Simulation summary

Q: What does rVV10 give for C₆H₁₀S₆ in C2, No. 5 (at 6 GPa)?
A: The mean electron mass is 1.46 m_e.

Q: What does PBEsol give for MgTe in F-43m, No. 216?
A: The mean electron mass is 0.17 m_e.

Task: estimate the vdW-DF3-opt2 result for Mg5PbSSe5 in R3.
Answer: mean electron mass 0.29 m_e

Q: What does GLLB-SC give for Mg₃Cd₂HgSe₆ in P3m1, No. 156?
A: The mean electron mass is 0.14 m_e.

Task: estimate the vdW-DF2 result for CsCl-type CsBr in Pm-3m (-1.6% biaxial strain in the (110) plane).
Answer: mean electron mass 0.31 m_e

Q: What does r2SCAN give for SrAg2GeS4 in Pmn21 (-1.5% biaxial strain in the (100) plane)?
A: The mean electron mass is 0.23 m_e.

Q: What does PBEsol give for CaAgTeF in P4/nmm, No. 129 (under uniaxial strain of -0.5% in the [001] direction)?
A: The mean electron mass is 0.22 m_e.

Q: What does GLLB-SC give for C14H18Br2N2Pd in P-1 (at 6 GPa) (remark: doubtful)?
A: The mean electron mass is 4.43 m_e.